According to LAK, a two-dimensional (2D) nanosheet of CrGeTe₃ has an electron affinity of 4.4 eV. Experiment gives CSi (P63mc) a = 3.079, c = 5.053 Å (2H wurtzite, single crystal, X-ray diffraction). According to r²SCAN, wurtzite CSi has a lattice constant a of 3.074 Å and a lattice constant c of 5.047 Å. At the HSE06@PBE level, rhombohedral F₄KY (#166) shows a calculated smallest direct gap of 9.449 eV. According to rev-vdW-DF2, a two-dimensional (2D) nanosheet of CdCl2-type I₂Ni (3 monolayers) (remark: not the ground state) has a net moment of 0.7 μB per atom.